compound & symmetry & theory & crystal density [g/cc] & decomposition energy (negative if stable) [meV atom⁻¹] \\
\hline
Cu2O(SeO4) & C2/c & r²SCAN+U & 5.11 & 63 \\